Simulation summary

Q: What does r²SCAN+D3(BJ)-ATM+SOC give for Ge substituting for In in HfIn2 in P4/mmm (1 in 16) (remark: doubtful: it includes the strain energy of another functional's geometry)?
A: The substitutional energy is -0.16 eV.

Task: estimate the r²SCAN result for Ba2AgO2F in R-3m.
Answer: bulk modulus K 50 GPa

Task: estimate the PBEsol+DMFT result for Rh3CuGa4 in P4/mmm.
Answer: largest screened d-shell local moment in the paramagnetic phase 0.035 Bohr magnetons, largest instantaneous d-shell moment m_inst 1.166 Bohr magnetons and quasiparticle mass renormalization 1.071

Q: What does PET-OMat-S (machine-learned potential) give for the neutral Co vacancy (next to 8 Co and 4 Ir) in TaIrCo6 in P4/mmm (32-atom cell, from the pure elements)?
A: The energy of formation is 1.88 eV.

Q: What does r²SCAN give for the Ti3RhPt2 (110) surface in P4/mmm (8.0 Å film)?
A: The surface energy γ is 2.19 J m⁻².

Task: estimate the vdW-DF-C09 result for the HfNi2As2 (11-20) surface in P-3m1 (5.9 Å film).
Answer: average DOS within approximately ±0.2 eV of the Fermi level 0.683 states/eV per atom

Task: estimate the GGA-PBEsol result for Hf substituting for Sc in LaScNi4 in F-43m (1 in 4).
Answer: average DOS within approximately ±0.4 eV of the Fermi level 0.698 states/eV per atom

Task: estimate the MACE-MPA-0 (machine-learned potential) result for ordered InP0.8Sb0.2 in I-4.
Answer: bulk modulus K 62 GPa

Task: estimate the HSE result for the (100) surface of Na4GaI5 in C2/m (13.1 Å film).
Answer: valence band maximum below the vacuum level 5.54 eV

Task: estimate the GAM result for InAsO4 in I41/amd.
Answer: calculated direct band gap 2.122 eV

Q: What does GGA-PBEsol give for a thin film exposing the (101) face of Ti3RuZn2 (about 9 Å thick ({310} on the underlying cubic axes), with Hf for the outermost Ti)?
A: The nearest-neighbor distance averaged over all atoms is 2.624 angstrom, the out-of-plane distance between the outermost atoms is 7.957 angstrom and the nearest-neighbor distance between a substituted site and the rest of the film is 2.572 angstrom.

Task: estimate the HSE result for BaPbFeNbO6 in F-43m.
Answer: maximum spin magnetic moment on a single atom 4.234 Bohr magnetons and Ba2FeNbO6–Pb2FeNbO6 mixing energy (Fm-3m endmembers as reference) 0.559 meV/atom

Task: estimate the HSE result for the (001) surface of RbPO3 in P21/c (12.0 Å film).
Answer: nearest-neighbor distance averaged over all atoms 1.789 angstrom, distance between the top and bottom atomic planes of the slab 10.19 angstrom and minimum distance between any two atoms 1.474 angstrom

Q: What does optPBE-vdW give for Cu substituting for Ir in MgIrGe in P4/nmm (1 in 8) (remark: doubtful: it includes the strain energy of another functional's geometry)?
A: The substitutional energy is 1.16 eV.

Q: What does optB86b-vdW give for substitutional Ge on the Al site (site 3 of 4) in CdAl4As4S in R3m (1 in 16) (remark: doubtful: it includes the strain energy of another functional's geometry)?
A: The substitutional energy is 1.66 eV.

Task: estimate the r²SCAN result for the (001) surface of Sc2TiO5 in Cmcm (15.0 Å film).
Answer: valence band maximum below the vacuum level 7.58 eV

Task: estimate the PET-OMAD-S (machine-learned potential) result for Pb substituting for Sb in Pd5Cu2Sb in Fmmm (1 in 4).
Answer: substitutional energy 0.91 eV

Q: What does rev-vdW-DF2 give for Tl2TaNbO2Br8 in P1?
A: The ⟨dNN⟩ for Ta is 1.840 angstrom.

Task: estimate the HSEsol result for Ni5Ge in Cmme.
Answer: average DOS within approximately ±0.4 eV of the Fermi level 0.381 states/eV per atom, degree of spin polarisation around EF -29.48 % and maximum spin magnetic moment on a single atom 0.895 Bohr magnetons

Task: estimate the GGA-PBEsol result for ZrNiGe in P4/nmm.
Answer: lowest optical phonon frequency at Γ (imaginary shown as negative) 112.2 1/cm

Q: What does r²SCAN give for the (100) surface of Ta2NbMo8 in C2/m (7.8 Å film)?
A: The surface energy γ is 3.44 J m⁻².

Q: What does r²SCAN give for the (100) surface of IrRh2Co4 in C2/m (12.7 Å film)?
A: The average DOS within approximately ±0.2 eV of the Fermi level is 0.960 states/eV per atom, the degree of spin polarisation around EF is -54.30 % and the maximum spin magnetic moment on a single atom is 2.087 Bohr magnetons.

Q: What does HSE give for a (11-20) film of CsPtF6 (about 8 Å thick (on the ordered crystal's own axes), with Br for the outermost F)?
A: The average DOS within approximately ±0.2 eV of the Fermi level is 0.582 states/eV per atom.

Q: What does r²SCAN give for Ti2Nb4Mo8AlAg in C2/m?
A: The density is 8.774 g cm⁻³, the nearest-neighbor distance averaged over all atoms is 2.714 angstrom, the a-axis lattice constant is 14.94 angstrom, the b is 4.508 angstrom, the unit-cell parameter c is 7.814 angstrom and the β angle of the conventional unit cell is 99.90 deg.